Calculations on Gd₂BiO₂ (I4/mmm) with r²SCAN yield a shear modulus of 36 GPa and a Young's modulus of 92 GPa. Calculations on CuAl2-type Ta2Ni (I4/mcm) with r²SCAN yield a shear modulus of 98 GPa and a Young's modulus of 258 GPa. Calculations on In₃AlO₆ (R3̄) with r²SCAN yield a shear modulus of 78 GPa and a Young's modulus of 205 GPa. Calculations on half-Heusler ZrIrSb with r²SCAN yield a shear modulus of 77 GPa and a Young's modulus of 199 GPa. Calculations on Ti₄CN (P2₁/c) with r²SCAN yield a shear modulus of 128 GPa and a Young's modulus of 318 GPa. Calculations on RbCuO (I4/mmm) with r2SCAN+U+rVV10 yield a shear modulus of 13 GPa and a Young's modulus of 34 GPa. With r2SCAN+rVV10, we obtain for Zn₃BeTe₄ (P4̄3m) a shear modulus of 28 GPa and a Young's modulus of 72 GPa. Calculations on Sc₄SbS₃ (R3̄m) with r2SCAN+rVV10 yield a shear modulus of 58 GPa and a Young's modulus of 146 GPa.